S-substitutional Sn in freestanding ML 2H-WS2; dielectric-dependent range-separated hybrid r²SCAN; most stable charge with Fermi level in mid gap 0.00 e; highest stable charge 1 e; lowest stable charge -1 e
Mo interstitial within a freestanding 2H-WSe2 monolayer; rev-vdW-DF2; most stable charge with Fermi level in mid gap 0.00 e
vacancy–substitutional complex V_S–Ru_Mo in a freestanding 2H-MoS2 sheet; r²SCAN+rVV10; most stable charge with Fermi level in mid gap 0.00 e